{"formula": "Sc6C", "sg": "P-31m", "xc": "r²SCAN", "K0 [GPa]": 59}
{"formula": "GaInAg2Te4", "sg": "#121", "xc": "GGA-PBEsol", "K0 [GPa]": 47}